Formula & Symmetry & Method & Hyperbolic bandwidth [eV] & Absorptive part ε2 of the interband dielectric function averaged from 800 to 2500 nm \\
\hline
Ca3Ag8Zn3 & No. 71 & r2SCAN & 0.00 & 51 \\
La2NiIn10 & I4/mmm & r2SCAN & 0.00 & 41 \\
BaCaPd2 & No. 38 & r2SCAN & 0.00 & 29 \\
Sc2As & P-62m & r2SCAN & 0.00 & 25 \\
SrMg4Au2 & No. 136 & r2SCAN & 0.00 & 51 \\
Sc2Mg2Ni & No. 139 & r2SCAN & 0.00 & 34 \\
PdCuGa & No. 12 & r2SCAN & 0.00 & 23 \\
Ti4MoCu & No. 123 & r2SCAN & 0.00 & 40 \\
Li4Tl3Pb & No. 139 & r2SCAN & 0.00 & 55 \\
Co2Ni9Ga & No. 123 & r2SCAN & 0.00 & 56 \\
ScZn4Ga & No. 191 & r2SCAN & 0.00 & 34 \\
La2Pd4SnSi3 & No. 115 & r2SCAN & 0.00 & 28 \\